formula & symmetry & system & theory & result \\
\hline
YBi2ScO8 & P2/c, monoclinic & - & HSE06 hybrid DFT & calculated energy gap 2.35 eV \\
CsRbSn2P2 & Pmc2_1, orthorhombic & (010) surface & r2SCAN meta-GGA & E_surf 0.29 J/m2 \\
Al4GeP3 & P-43m, cubic & (111) surface & r2SCAN meta-GGA & E_surf 0.73 J/m2 \\
Li4Ca2Si2S3 & R-3m & - & r2SCAN meta-GGA & bulk modulus 51 GPa \\